First-principles data

[HSE06 on r²SCAN+rVV10 geometries] bilayer of α-In2Se3-type Ga2S3 (fourfold side down) on α-In2Se3-type Ga2S3 (fourfold side up) in AcBbA CbBaC stacking, atomic planes listed from the bottom, A/B/C for anions and a/b/c for cations (remark: not checked against measurements): valence band maximum relative to the vacuum above (at 0.31 of the way from Γ to M) = -7.505 eV, share of the valence band maximum on layer 1 from the bottom = 50 %, share of the valence band maximum on layer 2 from the bottom = 50 %, conduction band minimum relative to the vacuum above (at Γ) = -4.877 eV, share of the conduction band minimum on layer 1 from the bottom = 50 %, share of the conduction band minimum on layer 2 from the bottom = 50 %
[GGA-PBEsol] Si(100)-2×1 saturated with one OH and one H per dimer (OH groups aligned on one side of the row), band of the skeletal bend at N bonded to two C and Hf (mixed with the skeletal bend at Hf bonded to three N and O; 2 modes per cell) at the reacting site after the step O-H* + Hf(NEtMe)4 → O-Hf(NEtMe)3* + HNEtMe, 1.2 nm² supercell (remark: not checked against measurements; the product may have lower forms): infrared intensity (per cell, field normal to the surface) = 16 km/mol
[HSE06 ΔSCF on r²SCAN geometries] beta-Ga2O3, O-O pair (O_i–O_i), charge 0, on the O site with 3 Ga at 1.84 to 1.94 Å, atom: O with 3 Ga at 1.84 to 1.90 Å, 2.5 Å from the defect (remark: such values missed their lab check): core-level O 1s binding-energy shift (relative to the same site in the perfect crystal) = -0.48 eV, core-level O 1s binding-energy shift (relative to the mean over O's sites in the perfect crystal) = -0.71 eV
[r²SCAN+rVV10] bare monoclinic HfO2(-111), etch step CF4(g) → CF3 (on 1 O) + F (on 1 Hf) (CF4 breaking its C-F bond), 1.31 nm² cell (remark: not checked against measurements): adsorption energy before reaction (negative if bound) = -0.43 eV, reaction energy (from the separated reactants to the product) = -2.22 eV
[binary-encounter-Bethe (BEB) theory on Hartree-Fock orbitals with an ωB97M-V threshold] gaseous IrCl3(NH2), name: amidotrichloroiridium (remark: not checked against measurements; Hartree-Fock's electronic state may differ from DFT's): total electron-impact ionization cross section at 70 eV = 16.2 Å², total electron-impact ionization cross section at 100 eV = 15.8 Å², total electron-impact ionization cross section at 200 eV = 12.6 Å², total electron-impact ionization cross section at 500 eV = 7.43 Å², total electron-impact ionization cross section at 1000 eV = 4.51 Å²
[rev-vdW-DF2] cyclo[BBB] adsorbed on Rh(211): net Bader charge on the adsorbate = 0.32 e, work function change on adsorption (one adsorbate per 1.07 nm²) = 0.07 eV, highest harmonic wavenumber of the adsorbate = 708 cm-1
[r²SCAN + Boltzmann transport with a constant mean free path] MnP-type MoAs, r2SCAN-optimized geometry with lattice parameters b < a < c (remark: not checked against measurements): transverse orbital magnetoresistance Δρ/ρ (averaged over three axes, with field times mean free path at 100 T nm) = 1.2 %, transverse orbital magnetoresistance Δρ/ρ (averaged over three axes, with field times mean free path at 1000 T nm) = 29 %, longitudinal orbital magnetoresistance Δρ/ρ (averaged over three axes, with field times mean free path at 100 T nm) = 0.66 %, longitudinal orbital magnetoresistance Δρ/ρ (averaged over three axes, with field times mean free path at 1000 T nm) = 11 %
[r²SCAN] bixbyite In2O3, W-O pair (W_In–O_i), net charge +1, at the In lattice position having 6 O atoms 2.13 to 2.23 Å away: Bader charge of O (one atom 4.0 Å from the defect's centre) = -1.28 e
[RPBE ΔSCF on r²SCAN+rVV10 geometries] bare (110)-oriented molybdenum surface, surface Mo atom (bonded to H and 10 Mo; level with the adsorbate-free surface's top heavy atom; one of 2 alike) beside the adsorbed product of the step SiHMe3 → SiMe3* + H*, θ = 0.89 nm⁻² (remark: its lab check passed, but had no case like this; the product may have lower forms): core-level Mo 3d5/2 binding energy (from the Fermi level, calibrated to one measured line) = 227.69 eV, core-level Mo 3d5/2 binding-energy shift (relative to the substrate's own line) = -0.21 eV
[r²SCAN] Σ5 (310)[001] symmetric tilt coincidence-site-lattice boundary in CsCl-type RuAl with Mn occupying the Ru site, most favorable segregation site, 1 solute per 0.84 nm²: shortest Mn-Al distance from the solute = 2.47 Å, shortest Mn-Ru distance from the solute = 2.51 Å, Bader charge of the Mn solute = 0.46 e, Hirshfeld magnetic moment of the Mn solute = 3.75 μB, Voronoi volume of the Mn solute = 16.0 Å³
[LAK on r²SCAN geometries] amorphous InGaZnO4, O atom (bonded to 1 In and 2 Ga; 2.27 Å from the defect) at an O vacancy holding one H (charge -1; as H on metal; the missing O was bonded to 3 In and 1 Ga; nearest metals Ga at 2.0 Å, Ga at 2.2 Å, In at 2.3 Å, In at 2.3 Å and In at 2.9 Å) (remark: such values missed their lab check; a learned potential made the glass; metals trap two of the electrons, and in HSE06 such forms are almost never as stable as charge +1; includes a lasting rearrangement of the glass; the sign means little, as η is near 1): quadrupole coupling C_Q of ¹⁷O = -3.94 MHz
[optB88-vdW//rev-vdW-DF2] reaction vtms* → Si(CH3)2(CHCH2)* + CH3* on Cu(111), vtms: vinyltrimethylsilane, SiC5H12 (remark: not checked against measurements): reaction energy (each species adsorbed separately) = 0.47 eV